Calculated properties

Q: What does PBEsol on HSE06 geometries give for Re on the Ga site in InGaZnO4 in P2/m (Ga and Zn ordered in rows, charge +2, spin 1, about Cs symmetry, nucleus: Re with 5 O at 1.81 to 2.10 Å, part of the defect and with the most spin)?
A: The net spin on the atom (in its Voronoi cell) is 1.299 electrons.